DFT (r2SCAN) run on MgZnO2 (Pmc21) with Al on 3.12% of the Mg sites (6.6×10²⁰ cm⁻³), ordered alloy, periodic array of neutral dopants, at the undoped r2SCAN lattice, site symmetry m (remark: not checked against measurements) finished: mean nearest-neighbor distance of Al = 1.792 Å, shortest nearest-neighbor distance of Al = 1.790 Å, longest nearest-neighbor distance of Al = 1.794 Å, displacement of Al from the lattice site = 0.02 Å, mean nearest-neighbor distance of the replaced atom in the undoped host = 1.964 Å